a-InGaZnO4 obtained at a quenching rate of 3 K ps⁻¹, O atom (bonded to 3 In and 1 Ga at 1.89 to 2.31 Å), no defects, quench #5
functional: LAK on r2SCAN geometries
remark: such values missed their lab check; a learned potential made the glass
quadrupole coupling C_Q of ¹⁷O: 2.75 MHz